TiPBr [#156], C_P, 1/9 substitution; SevenNet-l3i5 (machine-learned potential) (remark: doubtful: it includes the strain energy of another functional's geometry); substitution energy 1.89 eV
ordered Hf₀.₅Ti₀.₅GeO₄ [#119], Al_Ge (site 1 of 2), 1/4 substitution; PBE; calculated widest DOS gap near the Fermi level EF 2.815 eV; calculated occupied-unoccupied gap 0.000 eV
CuPt-type In₀.₅Al₀.₅P, (112̄0) surface plane, 8.1 Å thick film; HSE06@PBE; ionization energy 5.94 eV
orthorhombic WTe₂, free-standing 2D crystal, layer number N = 1; PBE+D3(BJ); cleavage energy Ecl 0.58 J/m2